DFT results

Within r²SCAN, Zr7TiV16O56 (R-3) is found to have a bulk modulus of 25 GPa.
CaTi$_{4}$N$_{6}$ (calcium titanium nitride) (Cmcm) was studied in r2SCANh, where its magnetic moment equals 0.00 μB/atom.
Within r²SCAN, Ag$_{2}$S$_{3}$ (silver sulfide) (Fdd2) is found to have a density of 4.39 g/cm³, an energy above competing phases of 85 meV/atom and a cohesive energy of 2.91 eV/atom.
Within r²SCAN, a (10$\bar{1}$)-oriented surface of Ba$_{2}$GaSnN (barium gallium tin nitride) (P2$_{1}$/m) is found to have a work function of 3.06 eV.